Calculated properties

| compound | system | theory | remark | result |
|---|---|---|---|---|
| Ru(CH3CH)Cp(CO)2 adsorbed on Ru(10-11) | - | rev-vdW-DF2 | this method missed its lab check; some starts fell apart, so it may be short-lived | formation energy relative to Ru(s), CH4(g), H2O(g) and H2(g) 7.18 eV |
| interstitial O in a non-crystalline In-Ga-Zn mixed oxide (In:Ga:Zn = 1:2:1 by moles of metal) | at a site where it rests at charge 0 as a peroxide ion, with O bonded to In at 2.11 Å, Zn at 2.11 Å, and O bonded to Ga at 1.85 Å, In at 2.32 Å, Fermi level at the conduction band minimum, against ½O2 | r²SCAN | a learned potential made the glass; not checked against measurements, and a related check on crystals missed; one site in one model | charged-state formation energy (q = 0) 1.04 eV; charged-state formation energy (q = -2) -1.16 eV |
| (CH3)3CN on Mo(110) with 7.1 preadsorbed Cl atoms per nm² | slab area 1.12 × 10⁻¹⁴ cm² per cell | r2SCAN+rVV10//rev-vdW-DF2 | the same calculation in rev-vdW-DF2 missed its lab check on clean surfaces | ΔE_form with CH4, NH3 and H2 gases as the energy reference 2.09 eV; shift in adsorption energy vs. the clean surface (positive if weaker) 1.21 eV |
| CHCHCHCCH* on Si-terminated NbSi2(10-12) | - | r2SCAN+rVV10//rev-vdW-DF2 | the same calculation in rev-vdW-DF2 missed its lab check | E_form using CH4 gas and H2 gas as references 5.53 eV |
| NH2 on the Si-terminated PtSi(011) surface (axes b < a < c) | - | r2SCAN+rVV10//rev-vdW-DF2 | the same calculation in rev-vdW-DF2 missed its lab check | E_form using NH3 gas and H2 gas as references -1.35 eV |
| Al(N(CH3)2)F adsorbed on Al-terminated RuAl(100) | - | rev-vdW-DF2 | this method missed its lab check | formation energy E_f with respect to solid aluminum and gaseous CH4, NH3, HF and H2 -1.22 eV |
| V_O near an interface of Hf0.5Zr0.5O2/SiO2/Si(001) | 2.3 Å into the amorphous SiO2 from interface 3, the second interface of SiO2 with Hf0.5Zr0.5O2, at a site bonded to 2 Si, Fermi level at the VBM of Si, against O2 molecules | HSE06 | one site in one model; not converged with the cell's size; not checked against measurements | ΔHf (q = +1) 6.66 eV |
| Co(CH2CHCH2) adsorbed on the Co/Si termination of CoSi(100) | - | optB88-vdW//rev-vdW-DF2 | the same calculation in rev-vdW-DF2 missed its lab check | E_form (ref. Co(s), CH4(g), H2(g)) 2.37 eV |
| interstitial F in a non-crystalline In-Ga-Zn mixed oxide (In:Ga:Zn = 2:2:1 by moles of metal) | averaged over sites, EF = CBM, ½F2 reference | r²SCAN | a learned potential made the glass; not checked against measurements | charged-state formation energy (q = -1) -3.24 eV |
| SiH3 adsorbed on Ir(111) precovered with 1.9 acac per nm² | 1.61 nm² cell, acac: acetylacetonate | RPBE//rev-vdW-DF2 | the same calculation in rev-vdW-DF2 missed its lab check on clean surfaces; a bond is so stretched that an adsorbate may be little more than its pieces | E_form using SiH4 gas and H2 gas as references -1.24 eV |
| Ti(NH)F3 adsorbed on the N/Ti termination of TiN(100) | - | r2SCAN+rVV10//rev-vdW-DF2 | the same calculation in rev-vdW-DF2 missed its lab check | formation energy relative to Ti(s), HF(g), NH3(g) and H2(g) -8.14 eV |
| fluorine-on-oxygen substitutional defect in amorphous indium-gallium-zinc oxide (In:Ga:Zn molar ratio of 2:1:3) | where the host O had bonds of 1.78 Å to Ga and 1.88 and 1.97 Å to Zn, Fermi level at the bottom of the conduction band, with respect to 1/2 F2 and 1/2 O2 | DD-PBE0 | a learned potential made the glass; not checked against measurements; one site in one model | charged-state formation energy (q = +1) -0.68 eV; charged-state formation energy (q = -1) 0.03 eV |